{"formula": "a 5-layer stack of MoS2 in AbA BcB CaC AcA BaB stacking", "case": "sites lettered from the bottom, anions in capitals", "xc": "optB86b-vdW", "remark": "not checked against measurements", "atom-averaged electrostatic potential of layer 2 minus that of layer 1 (counting from the bottom) [mV]": -50.2, "atom-averaged electrostatic potential of layer 3 minus that of layer 2 (counting from the bottom) [mV]": -59.3, "atom-averaged electrostatic potential of layer 4 minus that of layer 3 (counting from the bottom) [mV]": -0.1, "atom-averaged electrostatic potential of layer 5 minus that of layer 4 (counting from the bottom) [mV]": 50.2}